Simulation summary

PBE0@PBE gives Ba4H3FCl4 (space group I-42m) a calculated band gap of 5.63 eV.